4H-silicon carbide (space group P63mc), (As_Si + O_C) complex, 4H polytype, charge +2, spin 1/2, on the hexagonal site of C and the quasi-cubic site of Si, about Cs symmetry, nucleus: C with 3 Si at 1.89 to 1.90 Å and 1 As at 1.90 Å, 1.9 Å from the atom with the most spin by DD-PBE0 on HSE06 geometries => ¹³C isotropic hyperfine parameter a_iso 8.46 MHz, axial component b of the carbon-13 hyperfine tensor (A∥ = a + 2b) 8.72 MHz, integrated spin magnetization in the atom's Voronoi volume 0.079 electrons